DFT (PBEsol) gives Sc2ZnSb (Amm2) (at the lattice parameters of Y2ZnSb) a calculated energy gap of 0.00 eV.
HSE03 predicts that Ni4Zn3Al (I4/mmm) (pressurized to 2.5 GPa) (remark: without LO-TO splitting) has a highest-frequency Γ mode without LO–TO splitting of 332 cm⁻¹.
HSE06 hybrid DFT predicts that MgPd3Ag2 (P-3m1) has an electronic density of states near the Fermi level (within about 0.2 eV) of 0.175 states/eV per atom.
DFT (PBEsol) gives CuInGe (F-43m) an enthalpy of formation of 0.23 eV atom⁻¹.
HSE06 hybrid DFT predicts that K4CdN2 (R-3m) (remark: doubtful: it includes the strain energy of another functional's geometry) has an enthalpy of formation of 0.39 eV atom⁻¹.
DFT (PBEsol) predicts that ordered Cd0.5Hg0.5Te (R3m) has a lowest optical-branch frequency at the BZ center (negative for an imaginary mode) of 23.75 cm⁻¹ and a κ_L (⊥ c, 300 K) of 2.098 W/(m·K).
Measurements on Li2ZnSiS4 (orthorhombic) find a band gap of 3.9 eV. DFT (PBEsol) predicts that Li2ZnSiS4 (I-42m) has a calculated energy gap of 2.66 eV.
r²SCAN+D3(BJ)-ATM gives Sr2CuInO3S (P4/nmm) (under biaxial strain of -0.8% in the (001) plane) an E(ε) − E(0) of 1.259 meV/atom and an avg. in-plane stress (+ = tension) of -1.582 GPa.